First-principles data

We ran r2SCAN meta-GGA on the 12 Ga atoms in amorphous In-Ga-Zn oxide (In:Ga:Zn = 1:1:4) (defect-free, quenched sample 5) (remark: not checked against measurements; a learned potential made the glass) and found that its mean initial-state ΔE$_{B}$(Ga 1s) for the 12 sites with Ga–O coordination number 4 (zero at the mean of all Ga sites) is 0.00 eV.